First-principles data

* low-density a-InGaZnO$_4$ (ρ = 4.75 g/cm³), O atom (of a hydroxyl; neighbours Zn at 2.00 Å (which has 4 O), In at 2.33 Å (5 O), In at 2.48 Å (4 O); H at 0.971 Å; 0.97 Å from the defect) at interstitial H (charge -1; as a hydroxyl; nearest metals Zn at 2.5 Å, In at 2.8 Å, Ga at 2.9 Å, In at 2.9 Å and Ga at 3.5 Å): r2SCAN (remark: not checked against measurements; a learned potential made the glass; it may ionize in a larger cell; metals trap two of the electrons, and in HSE06 such forms are almost never as stable as charge +1; includes a lasting rearrangement of the glass; without the cell's charged background, about 0.2 eV higher per unit of positive charge; with the core hole its sign may differ) O 1s BE shift (initial state only) vs. mean O BE of the defect-free film 0.45 eV, initial-state chemical shift of the O 1s XPS binding energy from the same atom's defect-free value 0.74 eV